Cd3Zn2TeSe4 in Imm2 | perturbation theory (r²SCAN) | electronic relative permittivity εel provided to AMSET: 6.9
NiCuAl in P4mm | r2SCAN | volume per atom: 11.7 Å^3/atom
Mg2GaCr3S8 in R-3m | r2SCAN | volume per atom: 19.0 Å^3/atom
BaBi2O4 in C2/m | r²SCAN+rVV10 | volumetric mass density: 7.78 g/cc | energy relative to competing phases: -11 meV per atom | cohesive energy (E_coh): 4.52 eV atom⁻¹